Simulation summary

| Crystal | Space group | Functional | Bulk modulus B0 [GPa] |
|---|---|---|---|
| B20 PtAl | P213 | r2SCAN meta-GGA | 204 |
| calcium scandium palladium arsenide CaScPd2As2 | #194 | r2SCAN meta-GGA | 89 |
| Sc3Ni8Sn | R3m | r2SCAN meta-GGA | 159 |
| NaCuAsO4 | #14 | r2SCAN meta-GGA | 88 |
| Ca2Ir4AlSi3 | P-4m2 | r2SCAN meta-GGA | 161 |
| C5H5Cs | #62 | r2SCAN+rVV10 | 13 |
| Ni8In intermetallic | #139 | r2SCAN meta-GGA | 192 |
| TlYGeCl6 | P312 | r2SCAN+rVV10 | 20 |